DFT results

formula & space group & case & method & result \\
\hline
monoclinic Pd$_4$GeSi$_3$ & Pm & uniaxial [100] strain of -1% & PBEsol & density of states within about 0.2 eV of the Fermi level 0.260 states/eV per atom \\
InGaSe$_2$ (indium gallium selenide) & - & nanosheet, biaxial strain ε$_∥$ = +2% & BLYP & energy relative to the unstrained cell 5.457 meV/atom; mean in-plane stress, positive in tension 1.171 N/m \\